First-principles data

hexagonal Sb2Te (P-3m1), Nb substituting for Sb (site 3 of 3), 1 in 24; r²SCAN+rVV10; energy of substitution: 2.1 eV
IrTa (No. 51), Ti-for-Ir substitution (site 1 of 2), 1 in 12; DFT (PBEsol); energy of substitution: 1.4 eV
CoRuTaTi (No. 47), W-for-Ta substitution, 1 in 8; r2SCAN meta-GGA; energy of substitution: 1.1 eV
YbPdTl (P31m), Hf substituting for Yb, 1 in 9; DFT (PBEsol); energy of substitution: 0.9 eV